Compound  Symmetry  Functional  a [angstrom]  Lattice constant b [angstrom]  Unit-cell parameter c [angstrom]
Cs1 I4 In2 Tl1  P2/m, No. 10  DFT-PBEsol  8.634  4.963  8.643